crystal & space group & system & functional & remark & result \\
\hline
orthorhombic Ba$_{3}$ZrSn$_{2}$O$_{9}$ & Cmmm & - & MACE-MPA-0+D3(BJ) (machine-learned potential) & - & frequency of the lowest Γ-point optical mode (negative values denote imaginary frequencies) 77.80 1/cm \\
half-Heusler DyPtBi & - & - & PBE & - & frequency of the lowest Γ-point optical mode (negative values denote imaginary frequencies) 102.2 1/cm \\
monoclinic K$_{2}$LiCo$_{3}$F$_{12}$ & C2/m & - & r²SCAN & - & magnetic moment per atom 0.2 μB/atom \\
monoclinic TiV$_{2}$NbO$_{8}$ & C2/m & (010) biaxial strain, ε = -0.5% & PBE & - & d$_{max}$ from V to its first coordination shell 1.996 Å; strain perpendicular to the (010) plane 0.328 % \\
orthorhombic TiNbSi$_{4}$ & Pmma & (001) biaxial strain, ε = -1.5% & PBEsol & - & atomic volume 14 Å3/atom \\
MnCdTe2 & R3m & spins alternating (10-10) planes & PBEsol & - & maximum local spin moment 4.115 Bohr magnetons; total energy relative to the ferromagnetically initialized calculation -101.9 meV per Mn atom \\
trigonal Al$_{5}$BN$_{6}$ & P3m1 & - & MACE-MPA-0 (machine-learned potential) & - & ΔE$_{f}$ -1.2 eV atom⁻¹ \\
Ba2HfNbO6 & P4/mmm & - & MACE-MPA-0 (machine-learned potential) & - & atomic volume 15 Å3/atom \\
TiMoCo6 & P-6m2 & - & r²SCAN & - & ΔE$_{f}$ 0.0 eV atom⁻¹ \\
monoclinic ZrCl$_{4}$ (zirconium tetrachloride) & P2/c & - & PBE+D3(BJ) & without LO-TO splitting & ω$_{max}$(Γ) 396 1/cm \\
Sn3Ge3Si6N16 & P1 & - & SCAN & - & electron band mass 0.34 mₑ \\
orthorhombic BaSnHf$_{2}$O$_{6}$ & Amm2 & +1.5% [100] uniaxial strain & PBE & - & atomic volume 15 Å3/atom \\
monoclinic In$_{7}$P$_{5}$As$_{2}$ & C2 & C2 ordered phase, 48% dissimilar pairs & PET-OMAD-S (machine-learned potential) & without LO-TO splitting & ω$_{max}$(Γ) 331 1/cm \\
CdZnW2O8 & P2 & at 5 GPa & HSE06@PBE & - & computed E$_{g}$ 4.7 eV \\
cubic Hf$_{3}$NbSe$_{8}$ & Pm$\bar{3}$m & pressure: 4.5 GPa & RPBE & - & density of electronic states g(E) within roughly 0.4 eV on either side of the Fermi level 0.576 states/eV per atom \\
In4Se3S & Cm & - & LDA & - & electron band mass 0.07 mₑ \\
trigonal In$_{4}$SbAs$_{3}$ & P3m1 & - & PBEsol & - & average nearest-neighbor distance 2.654 Å; unit-cell parameter a 4.361 Å; unit cell dimension c 14.36 Å; average nearest-neighbor distance at the 4-coordinate In site 2.679 Å \\
cubic GeTiO$_{4}$ & F$\bar{4}$3m & using the GeSiO$_{4}$ cell parameters & r²SCAN & - & computed lowest direct band-gap energy E$_{dir}$ 5.949 eV \\
shandite Co$_{3}$Sn$_{2}$S$_{2}$ & - & - & PBEsol & - & ΔE$_{f}$ -0.5 eV atom⁻¹ \\
Mg4CuO5 & I4/m & - & MACE-MPA-0 (machine-learned potential) & without LO-TO splitting & ω$_{max}$(Γ) 475 1/cm \\
monoclinic Pb$_{4}$SSe$_{2}$Te & C2/m & +2% [010] uniaxial strain, lateral dimensions fixed & PBEsol & - & average nearest-neighbor distance 3.046 Å; smallest first-neighbour distance of selenium 3.062 Å; d$_{max}$ from Se to its first coordination shell 3.097 Å \\
trigonal InAlN$_{2}$ & P3m1 & -1.5% [0001] uniaxial strain & WC & - & energy relative to the unstrained structure 2.623 meV/atom; axial stress under uniaxial loading (tensile positive) -4.150 GPa \\
monoclinic Pb$_{3}$ZrHf$_{2}$O$_{9}$ & Pm & - & MACE-MPA-0 (machine-learned potential) & - & ΔE$_{f}$ -2.7 eV atom⁻¹ \\
cubic MoRu$_{2}$Al & Fm$\bar{3}$m & using the NbRu$_{2}$Al cell parameters & PBEsol & - & average nearest-neighbor distance 2.651 Å; average nearest-neighbor distance at the 8-coordinate Mo site 2.651 Å \\